DFT results

MS-PBEl predicts that Co3Sb [Pm-3m, cubic] has a DOS within ~0.2 eV of E_F of 0.358 states/eV per atom and a Fermi velocity averaged over the Fermi surface of 1.980 10⁵ m/s.
DFT (PBEsol) gives CaFe2Si2 [I4/mmm, tetragonal] a DOS within ~0.2 eV of E_F of 0.848 states/eV per atom, a DOS spin polarization near E_F of -43.07 %, a maximum spin magnetic moment on a single atom of 0.734 μ_B, a MAE (positive for easy axis) of -0.013 meV/atom, a K_MCA (> 0 for an easy axis) of -0.145 MJ/m³ and a m_L (most magnetic element) of 0.020 μ_B.
rMS-RPBEl gives FeGaY [P4/nmm, tetragonal] (ε_biax = -2% in the (110) plane) a DOS within ~0.2 eV of E_F of 0.577 states/eV per atom, an E_strained − E_unstrained of 9.436 meV/atom and a half-trace of the in-plane stress tensor (compression negative) of -3.662 GPa.
DFT (PBEsol) predicts that Ti5Cu3Ru2 [P3m1] has a DOS within ~0.2 eV of E_F of 1.048 states/eV per atom.
BLYP predicts that Y2Cu2Ge [Cmmm] has a DOS within ~0.2 eV of E_F of 0.672 states/eV per atom.
DFT (PBEsol) predicts that Pd3V [P63/mmc, hexagonal] (ε_biax = +0.75% in the (0001) plane) has a DOS within ~0.2 eV of E_F of 0.842 states/eV per atom, a DOS spin polarization near E_F of 60.60 %, a maximum spin magnetic moment on a single atom of 0.963 μ_B, a MAE (positive for easy axis) of -0.107 meV/atom, a K_MCA (> 0 for an easy axis) of -1.205 MJ/m³ and a m_L (most magnetic element) of -0.002 μ_B.
optB88-vdW gives Hf3GeO [Cmcm] a DOS within ~0.2 eV of E_F of 0.302 states/eV per atom.
r²SCAN+D3(BJ) predicts that LaMgGa [P63/mmc] has a DOS within ~0.2 eV of E_F of 0.604 states/eV per atom.
AM05 gives Ag2CaGe2 [I4/mmm, tetragonal] a DOS within ~0.2 eV of E_F of 0.294 states/eV per atom.
DFT-LDA gives GaPd5Zr [P4/mmm, tetragonal] (under uniaxial strain of -2% in the [001] direction) a DOS within ~0.2 eV of E_F of 0.170 states/eV per atom.
DFT-LDA gives W2GePt3 [Cm] a DOS within ~0.2 eV of E_F of 0.590 states/eV per atom.
HSE06 hybrid DFT predicts that PdSnU [P6/mmm, hexagonal] has a DOS within ~0.2 eV of E_F of 0.552 states/eV per atom and a ΔE relative to P63/mmc of 296.6 meV/atom.